According to HSEsol, tetragonal copper iron selenide (CuFeSe2) [P-4m2] has a formation energy per atom of -0.4 eV per atom. According to HSE06, Na3CuSn2Ge2 [Pmmn] has a cell volume per atom of 26 Å³/atom. According to r2SCAN+U, rhombohedral Pd3NiO6 [R3] has a compression modulus of 196 GPa. At the r2SCAN level, Ta3B2 [Cmmm] shows a modulus of rigidity (G) of 185 GPa and a Young's modulus of 454 GPa. At the rev-vdW-DF2 level, BiTeI [Pmmn] shows a cell volume per atom of 39 Å³/atom. According to r2SCAN+rVV10, orthorhombic Y3Te2Se2 [Cmmm] has a cell volume per atom of 30 Å³/atom. At the Boltzmann equation in PET-MAD, on a structure that the potential relaxed and DFT didn't level, tetragonal ordered Hg0.25Cd0.5Zn0.25Se [I-42m] (temperature: 300) shows an average lattice thermal conductivity at 300 K from the Boltzmann transport equation with a machine-learned potential of 1.54 W/m·K, a MLIP-BTE lattice thermal conductivity κ_L in the best-conducting direction at 300 K of 1.57 W/m·K, a lowest directional lattice thermal conductivity at 300 K from the Boltzmann transport equation with a machine-learning interatomic potential of 1.48 W/m·K, a κ_L anisotropy (max/min) at 300 K from the phonon BTE with an ML potential of 1.06, a Tr(κ_L)/3 of the isotope-pure crystal at 300 K from the phonon Boltzmann equation with an ML interatomic potential of 1.55 W/m·K and a mean ratio of phonon linewidth to phonon frequency at 300 K from the Boltzmann equation with MLIP force constants of 3.70 %. At the r2SCAN+rVV10 level, a (100) slab of cubic CsRuC3N3 [Fm-3m] (remark: may be polar) shows a surface energy of 0.7 J m⁻². According to r2SCAN+rVV10, In4As2Se9 [P31m] has a compression modulus of 37 GPa. Experiment gives AlPO4 (phase not stated) an optical gap of 8.1 eV. According to HSE06 with spin-orbit coupling, monoclinic aluminum orthophosphate (AlPO4) [P21] has a CB-edge spin splitting Δ_c from HSE06 of 0.000 meV, a bandgap calculated using HSE06 with SOC of 7.53 eV, a spin splitting at the top of the valence band with the HSE06 hybrid functional of 1 meV, a linear-in-k spin-splitting parameter of the conduction band edge from HSE06 of 0.00 eV Å, an offset of the smallest direct gap above the band gap from the HSE06 hybrid functional with spin-orbit interaction of 0.00 eV and a HSE06 VBM valley splitting of 1 meV. According to HSEsol, NaYSnS4 [P2/c] has a calculated energy band gap of 2.5 eV. According to r2SCAN, Mg2GeO4 [Fd-3m] (temperature: 300) has a c-axis lattice thermal conductivity at 300 K from the Boltzmann transport equation with r2SCAN of 34.52 W/m·K and a relative increase in r²SCAN κ_lat at T = 300 K on removing phonon-isotope scattering of 4.4 %. According to anisotropic Eliashberg theory in r2SCAN, rhombohedral Sn3AlSr2 [R3m] has an anisotropic Eliashberg T_c (r2SCAN) of 0.1 K. According to r2SCAN+rVV10, Be2AsI [I-42d] has a theoretical density of 4.40 g/cc and an energy of cohesion of 3.34 eV per atom. At the r2SCAN level, tetragonal NiFeSi4 [P4/mmm] shows a modulus of rigidity (G) of 73 GPa and a Young's modulus of 194 GPa. According to r2SCAN, orthorhombic ordered In0.5Ga0.5P [Pmc21] has an ε_elec from r2SCAN of 9.30.